Q: What does DFT-PBE give for Si3GeC4 in P-43m?
A: The static permittivity is 10.6.

Task: estimate the DFT-r2SCAN result for Al3GaN4 in No. 215.
Answer: static permittivity 8.4

Q: What does DFT-PBE give for GaAl5P2As4 in No. 8?
A: The static permittivity is 11.8.

Task: estimate the DFT-PBE result for MgZnSnSiO6 in No. 146.
Answer: static permittivity 18.4